First-principles data

## alpha-quartz SiO2 in P3221, C on Si's site next to interstitial Na, charge +1, atom: Na with 6 O at 2.18 to 2.49 Å and 1 C at 2.72 Å, part of the defect
r2SCAN meta-GGA results
ground-state Bader charge of Na: 0.88 e

## SiMe3Cl adsorbed on bare amorphous InGaZnO4, coverage 0.86 × 10¹⁴ cm⁻², molecular state
HSE06-D3//r2SCAN+rVV10 results
remark: not checked against measurements; one small patch, and a learned potential made the glass; at best metastable, as a reacted form is lower in r2SCAN+rVV10
binding energy to the surface (negative if bound): -1.26 eV

## Ir(CF3C(O)CC(CF3)O)(CO)2(ads) → Ir(CO)2(ads) + CF3C(O)CC(CF3)O(ads) on Ir(211)
rev-vdW-DF2 results
length of the breaking Ir-C bond in the transition state: 2.56 Å
rigid-slab imaginary frequency at the first-order saddle point, given as a positive number: 64 cm⁻¹
total net Bader charge of the adsorbed species in the TS geometry: -0.61 e
ZPVE correction to the forward barrier height: 0.01 eV

## Ruddlesden–Popper (RP) compound Sr3Ti2O7, (001) film clamped to the lattice of SrRuO3, space group I4/mmm, the ideal Ruddlesden-Popper cell's axes a ≤ b, single domain at 0 K and fixed strain
DFT (PBEsol) results
remark: the same calculation in r2SCAN+rVV10 missed its lab check
out-of-plane dielectric constant between fields of ±1 MV/cm: 28.6
field-induced polarization perpendicular to the film at 1 MV/cm: 2.44 μC cm⁻²
out-of-plane energy storage density at 1 MV/cm: 1.22 J/cm³

## Si(110) with a full top-site H termination (one H per top Si atom) after adsorbing 0.8 HCl per nm², surface unit cell of 1.25 nm²
r2SCAN+rVV10 results
remark: a rebuilt layer, which a real surface needn't reach
⟨q_Bader⟩, added H, CN_Si = 1: -0.68 e
d_H-Si (avg.), added H bound to 1 Si: 1.490 Å

## amorphous mixed oxide of indium, gallium and zinc in the atomic proportions 1:2:1, O atom (bonded to 2 In and 2 Zn; 3.42 Å from the defect) at an O vacancy holding one H (charge +1; as H on metal; the missing O was bonded to 3 In and 1 Ga; nearest metals In at 1.9 Å, In at 2.5 Å, In at 2.6 Å, Ga at 2.7 Å and Zn at 3.0 Å)
r2SCAN meta-GGA results
remark: such values missed their lab check; a learned potential made the glass; includes a lasting rearrangement of the glass
oxygen-17 quadrupolar coupling C_Q: -1.57 MHz
quadrupolar asymmetry parameter η_Q: 0.63

## aqueous [Ru(NH3)(H2O)5]³⁺, octahedral, doublet
ωB97M-V/SMD//B3LYP-D4 with 12 explicit outer waters results
sum of IAO charges on the outer-shell water molecules: 0.91 e

## InN in P63mc, I1 stacking fault on (0001), with 2×10²⁰ free holes per cm³
LDA on r2SCAN geometries results
remark: not checked against measurements
fault energy per unit area: 33.9 mJ/m²

## antipolar orthorhombic (Pbca) HfO2 doped with 9.38 cat.% Ce, 0 GPa, Hf29Ce3O64 quasirandom supercell, single configuration
DFT-LDA results
remark: not checked against measurements
calculated band-gap energy (counting any defect levels): 2.24 eV

## one V atom on a perfect, vacancy-free 1H-NbS2 ML sheet (freestanding)
rev-vdW-DF2 results
remark: the same calculation in r2SCAN+rVV10 missed its lab check
E_b at the lowest-energy site, relative to the free atom (positive = bound): 5.92 eV
saddle-point energy for permeation relative to the free atom: -3.29 eV
energy at the most stable site relative to bulk V: -0.35 eV
E_TS for penetration vs. bulk V: 2.27 eV

## one bismuth atom on free-standing graphene with a six-atom hole (one ring) whose 6 rim atoms each carry one fluorine atom
r2SCAN+rVV10 results
remark: this method missed its lab check; the highest hop lies on one face, not in the crossing
saddle-point energy for permeation relative to the free atom: 1.21 eV
E_TS for penetration vs. bulk Bi: 3.76 eV
E_TS for penetration vs. adatom on the pristine sheet: 1.39 eV

## the reaction HN(CH3)2* → N(CH3)2* + H* on Al/Co-terminated CoAl(110)
r2SCAN+rVV10//rev-vdW-DF2 results
remark: the same calculation in rev-vdW-DF2 missed its lab check; the slab's lower magnetic state isn't used
E_TS − E_IS, with the adsorbed reactant as initial state: 0.98 eV
transition-state energy referenced to the vapor-phase reactant: -0.31 eV

## gas-phase ion-pair formation e⁻ + Y(EtCp)3 → Y(EtCp)2⁺ (rearranged) + EtCp⁻ + e⁻
r2SCAN-D4//ωB97X-D3(BJ) results
remark: not checked against measurements
thermodynamic threshold (T = 0 K): 6.52 eV

## gas-phase ion-pair process e⁻ + TaF3(OH) → TaF3⁺ + OH⁻ + e⁻
B2GP-PLYP-D3(BJ)//ωB97X-D3(BJ) results
remark: not checked against measurements
thermodynamic threshold (T = 0 K): 11.20 eV

## SiH4(ads) → SiH3(ads) + H(ads) on C54 TiSi2(111) (Si termination, CH3CH(CH3)O precoverage 4.4 nm⁻²), 1.36 nm² surface supercell
rev-vdW-DF2 results
remark: not checked against measurements; the surface itself rearranges; the layer rearranges into a lower form than its reference; an adsorbed state may be short-lived; it may split as it lands; the layer has a lower arrangement that the search missed; the search may have missed a lower arrangement of the layer
reaction energy with each species adsorbed separately: 0.03 eV

## polar orthorhombic (Pca21) ZrO2 with Y on 12.5% of the cation sites, Ti on 6.25% of the cation sites and compensating vacancies on 3.12% of the O sites, stress-free, one quasi-random Zr26Y4Ti2O62 cell, single domain, axis 1 the long one and 3 along the polarization as counted from fluorite
DFT-LDA results
remark: not checked against measurements; the polar phase is strongly distorted
elastic constant C44: 70 GPa
elastic constant C55: 64 GPa
elastic constant C66: 81 GPa